Calculated properties

Q: What does SevenNet-0 (machine-learned potential) give for C2 Ti1 Zr1 (P4/mmm, tetragonal)?
A: The formation energy is -0.79 eV atom⁻¹.

Task: estimate the MACE-MPA-0 (machine-learned potential) result for In1 O3 Sc1 (R3c, rhombohedral).
Answer: formation energy -2.68 eV atom⁻¹

Q: What does DFT-PBEsol give for Al2 Ba1 Hf1 O6 (P4/mmm, tetragonal)?
A: The formation energy is -2.98 eV atom⁻¹.

Q: What does PET-OMat-S (machine-learned potential) give for Ba2 Bi1 S6 Ta1 (R-3, rhombohedral)?
A: The formation energy is -1.24 eV atom⁻¹.

Q: What does SCAN give for Si5C4Ge (Cm) (remark: doubtful: it includes the strain energy of another functional's geometry)?
A: The formation energy is 0.17 eV atom⁻¹.

Q: What does DFT-PBEsol give for Ga2InPAs2 (I-4m2)?
A: The formation energy is -0.27 eV atom⁻¹.

Q: What does SevenNet-l3i5 (machine-learned potential) give for La1 Os3 Si2 (P6/mmm, hexagonal)?
A: The formation energy is -0.45 eV atom⁻¹.

As measured, Ag1 Zn1 (phase not stated) has a formation enthalpy of -14.2 kJ/mol (298 K).
Q: What does DFT-PBEsol give for Ag1 Zn1 (P4/mmm, tetragonal) (P4/mmm symmetry prior to optimization)?
A: The formation energy is -0.06 eV atom⁻¹.

Task: estimate the PET-OMat-S (machine-learned potential) result for La2CH2 (I-4m2, tetragonal).
Answer: formation energy -0.18 eV atom⁻¹

Task: estimate the DFT-PBE result for Au1 Li1 (P63/mmc, hexagonal).
Answer: formation energy -0.42 eV atom⁻¹

Task: estimate the DFT-r2SCAN result for Mo1 Re3 S4 Te4 (R3m, rhombohedral).
Answer: formation energy -0.52 eV atom⁻¹

Task: estimate the SevenNet-0 (machine-learned potential) result for Ge1 O4 Sn1 (I41md, tetragonal).
Answer: formation energy -1.63 eV atom⁻¹

Q: What does SCAN give for W2CrOsO12 (Imm2) (remark: doubtful: it includes the strain energy of another functional's geometry)?
A: The formation energy is -1.69 eV atom⁻¹.

Task: estimate the PBE+U result for GdCoGa4 (Cmcm).
Answer: formation energy -0.48 eV atom⁻¹

Task: estimate the PET-OMat-S (machine-learned potential) result for Pd3 Si3 V1 Zr2 (Amm2, orthorhombic).
Answer: formation energy -0.80 eV atom⁻¹

Q: What does MACE-MPA-0 (machine-learned potential) give for Mg4 O8 Sn1 Ti1 (F-43m, cubic)?
A: The formation energy is -2.69 eV atom⁻¹.